r²SCAN + Landauer transport run on O at the Σ9 (221)[1-10] symmetric tilt boundary in face-centred cubic Cu, interstitial solute, 1.3×10¹⁴ atoms/cm² (remark: this method missed its lab check on pure metals' clean boundaries; may not be converged) finished: ΔRA relative to the clean boundary = 0.12 fΩ m², areal resistance = 0.369 fΩ m², electron reflection coefficient R (mean) = 29.6 %, Landauer conductance per unit cross-sectional area = 0.8022 ×10¹⁵ S/m²
r²SCAN + Landauer transport run on hydrogen as an impurity at the asymmetrical 52.2° (3 -4 0)//(2 -11 10) boundary (Σ = 75) in b.c.c. molybdenum, lowest-energy solute arrangement identified, 1.34 per nm² (remark: this method missed its lab check on pure metals' clean boundaries) finished: ΔRA relative to the clean boundary = 0.012 fΩ m², areal resistance = 0.957 fΩ m², mean electron reflection probability for incidence from the (3 -4 0) grain = 53.3 %, mean electron reflection probability for incidence from the (2 -11 10) grain = 52.6 %, Landauer conductance per unit cross-sectional area = 0.5538 ×10¹⁵ S/m²
r²SCAN + Landauer transport run on interstitial C at the asymmetric 22° grain boundary (10 -9 -1 7)/(5 -11 6 7) in hcp Ru, site ranked 74 of 101 from the most stable by a learned potential, 0.84 solute atoms per nm² (remark: this method missed its lab check on pure metals' clean boundaries) finished: ΔRA relative to the clean boundary = 0.016 fΩ m², areal resistance = 0.678 fΩ m², mean electron reflection probability for incidence from the (10 -9 -1 7) grain = 51.3 %, mean electron reflection probability for incidence from the (5 -11 6 7) grain = 52.4 %, Landauer conductance per unit cross-sectional area = 0.7649 ×10¹⁵ S/m²
PBEsol + Landauer transport run on Cu at the Σ9 (221)[1-10] symmetric tilt boundary in face-centred cubic Rh, on Rh sites, solute coverage 4.62 atoms/nm² (remark: the same calculation in r2SCAN missed its lab check on pure metals' clean boundaries; may not be converged) finished: ΔRA relative to the clean boundary = 0.156 fΩ m², areal resistance = 0.563 fΩ m², electron reflection coefficient R (mean) = 55.8 %, Landauer conductance per unit cross-sectional area = 0.9912 ×10¹⁵ S/m²
LDA + Landauer transport run on Mn_Ni substitution at the Σ3 (112)[1-10] STGB in CsCl-type NiAl, 2.49 solute atoms/nm² (remark: the same calculation in r2SCAN missed its lab check on pure metals' clean boundaries; what a magnetic solute adds depends strongly on the functional; may not be converged) finished: ΔRA relative to the clean boundary = 0.249 fΩ m², areal resistance = 0.522 fΩ m², electron reflection coefficient R (mean) = 35.4 %, Landauer conductance per unit cross-sectional area = 0.6788 ×10¹⁵ S/m²
PBEsol+SOC + Landauer transport run on N at the Σ5 (210)[001] symmetric tilt grain boundary in fcc Ir, interstitial solute, 6.05×10¹⁴ atoms/cm² (remark: the same calculation in r2SCAN missed its lab check on pure metals' clean boundaries) finished: ΔRA relative to the clean boundary = 0.241 fΩ m², areal resistance = 0.739 fΩ m², electron reflection coefficient R (mean) = 59.1 %, Landauer conductance per unit cross-sectional area = 0.7999 ×10¹⁵ S/m²
r²SCAN + Landauer transport run on Σ75 (3 -4 0)/(2 -11 10) asymmetric GB (52.2°) of CsCl-type RuAl with Al occupying Ru sites, antisites at 3.0 at./nm² in the lowest-energy distribution found (remark: this method missed its lab check on pure metals' clean boundaries; includes any change in the boundary's own structure) finished: ΔRA relative to the clean boundary = 0.72 fΩ m²